Task: estimate the r²SCAN+rVV10 result for a-Y–Si–B–Al–O (14.8 at.% Y, 14.5 at.% Si, 4.8 at.% B, 3 at.% Al and 62.9 at.% O) (remark: a learned potential made the glass).
Answer: density ρ 3.706 g/cc, Young's modulus (Y) 96.4 GPa, average coordination number of the cations 5.01, average bond length d_avg 1.997 angstrom and ΔE_form -3.32 eV/atom

Task: estimate the r²SCAN with HSE06's shift result for a-SbTe (atomic ratio Sb:Te = 34:66) (remark: a learned potential made the glass; this method failed a lab check: Tauc gap, between like materials).
Answer: calculated Tauc gap energy E_T 0.700 eV

Q: What does r²SCAN give for amorphous Zr50Ti30La20 oxide (remark: a learned potential made the glass)?
A: The static k value is 25.9.

Task: estimate the r²SCAN result for amorphous Fe54B24Co22 (remark: a learned potential made the glass).
Answer: density ρ 7.555 g/cc, average atomic coordination 12.2, average bond length d_avg 2.430 angstrom and ΔE_form -0.0132 eV/atom

Task: estimate the r²SCAN result for amorphous Si57Y30Al13 oxynitride with 55% N (remark: a learned potential made the glass).
Answer: static k value 11.9

Task: estimate the r²SCAN result for FeCoNiB metallic glass (atomic ratio Fe:Co:Ni:B = 68:14:8:10) (remark: a learned potential made the glass).
Answer: density ρ 7.750 g/cc, average atomic coordination 12.5, average bond length d_avg 2.518 angstrom and ΔE_form 0.0583 eV/atom

Q: What does r²SCAN with HSE06's shift give for a-Si–K–Mg–O (24.8 at.% Si, 12.2 at.% K, 3.7 at.% Mg and 59.3 at.% O) (remark: a learned potential made the glass)?
A: The calculated Tauc gap energy E_T is 5.92 eV and the n (λ = 633 nm) is 1.487.

Task: estimate the HSE result for a-GaGeSiS (atomic ratio Ga:Ge:Si:S = 15:34:11:40) (remark: a learned potential made the glass).
Answer: calculated E_g excluding tail states 1.93 eV

Q: What does HSE give for a-GaGeSe (atomic ratio Ga:Ge:Se = 15:29:56) (remark: a learned potential made the glass)?
A: The calculated E_g excluding tail states is 2.18 eV.

Q: What does r²SCAN give for TaTiHf metallic glass (atomic ratio Ta:Ti:Hf = 50:37:13) (remark: a learned potential made the glass)?
A: The density ρ is 11.77 g/cc, the average atomic coordination is 12.4, the average bond length d_avg is 2.977 angstrom and the ΔE_form is 0.173 eV/atom.

Q: What does r²SCAN+rVV10 give for a-BCN (atomic ratio B:C:N = 26:65:9, 2.382 g/cc) (remark: a learned potential made the glass)?
A: The Young's modulus (Y) is 299 GPa, the average atomic coordination is 3.28, the average bond length d_avg is 1.501 angstrom, the ΔE_form is 0.263 eV/atom and the mean normal stress (positive in compression) is 3.4 GPa.

Q: What does r²SCAN+rVV10 give for amorphous Hf75Si16Al9 oxynitride with 50% N (remark: a learned potential made the glass)?
A: The density ρ is 8.576 g/cc, the Young's modulus (Y) is 158 GPa, the average coordination number of the cations is 5.49, the average bond length d_avg is 2.071 angstrom and the ΔE_form is -2.52 eV/atom.

Q: What does r²SCAN with HSE06's shift give for a-GaGeSbTe (atomic ratio Ga:Ge:Sb:Te = 20:30:12:38) (remark: a learned potential made the glass; this method failed a lab check: Tauc gap, between like materials)?
A: The calculated Tauc gap energy E_T is 0.636 eV.

Task: estimate the r²SCAN with HSE06's shift result for a-GeTeS (atomic ratio Ge:Te:S = 35:27:38) (remark: a learned potential made the glass).
Answer: n (λ = 1550 nm) 3.054

Task: estimate the r²SCAN with HSE06's shift result for a-Si–B–Ba–O–N (23.6 at.% Si, 11.8 at.% B, 6.7 at.% Ba, 30.1 at.% O and 27.8 at.% N) (remark: a learned potential made the glass).
Answer: calculated Tauc gap energy E_T 4.86 eV and n (λ = 633 nm) 1.747

Task: estimate the r²SCAN with HSE06's shift result for a-B–Y–Al–O (26 at.% B, 10.8 at.% Y, 3.2 at.% Al and 60 at.% O) (remark: a learned potential made the glass).
Answer: calculated Tauc gap energy E_T 6.70 eV and n (λ = 633 nm) 1.685

Q: What does r²SCAN+rVV10 give for amorphous B43Si32Zn25 oxide (remark: a learned potential made the glass)?
A: The density ρ is 2.791 g/cc, the Young's modulus (Y) is 51.1 GPa, the average coordination number of the cations is 3.67, the average bond length d_avg is 1.635 angstrom and the ΔE_form is -2.48 eV/atom.

Q: What does r²SCAN with HSE06's shift give for amorphous Ge11Te49Se40 (remark: a learned potential made the glass; this method failed a lab check: Tauc gap, between like materials)?
A: The calculated Tauc gap energy E_T is 0.885 eV.

Task: estimate the r²SCAN result for FeBP metallic glass (atomic ratio Fe:B:P = 68:22:10) (remark: a learned potential made the glass).
Answer: density ρ 6.983 g/cc, average atomic coordination 11.8, average bond length d_avg 2.437 angstrom and ΔE_form -0.0754 eV/atom

Task: estimate the r²SCAN with HSE06's shift result for a-GeTeSeS (atomic ratio Ge:Te:Se:S = 21:29:25:25) (remark: a learned potential made the glass).
Answer: n (λ = 1550 nm) 2.804

Task: estimate the r²SCAN result for a-GeSbS (atomic ratio Ge:Sb:S = 36:14:50) (remark: a learned potential made the glass).
Answer: static k value 17.5

Task: estimate the r²SCAN result for a-SbSeS (atomic ratio Sb:Se:S = 36:37:27) (remark: a learned potential made the glass).
Answer: static k value 20.1

Task: estimate the r²SCAN with HSE06's shift result for a-GaGeSe (atomic ratio Ga:Ge:Se = 25:15:60) (remark: a learned potential made the glass; this method failed a lab check: Tauc gap, between like materials).
Answer: calculated Tauc gap energy E_T 1.77 eV

Q: What does r²SCAN give for amorphous W45B40Ir10Mo5 (remark: a learned potential made the glass)?
A: The density ρ is 15.31 g/cc, the average atomic coordination is 11.2, the average bond length d_avg is 2.558 angstrom and the ΔE_form is -0.00966 eV/atom.